formula & symmetry & theory & mixing energy relative to Cs$_{3}$RbAu$_{2}$P$_{2}$ and K$_{3}$RbAu$_{2}$P$_{2}$ in the Pm structure [meV per atom] \\
\hline
CsK2RbAu2P2 & Pm & r²SCAN+SOC & 13.61 \\
Cs$_{2}$KRbAu$_{2}$P$_{2}$ & Pm, #6 & LDA & 10.77 \\